Computed values

Ru2MnV4Ti(111) surface (space group #123) | r2SCAN | work function φ: 4.27 eV
Ir19Al16Si26 (space group C2) | r2SCAN | magnetic moment per atom: 0.00 μB per atom